DFT results

Calculations on the (101) facet of strontium chromium fluoride (SrCrF4) (I4/mcm) (F-terminated, with Sr beneath, from the bulk band edges) with HSE06 yield a conduction band minimum below the vacuum level of 0.3 eV.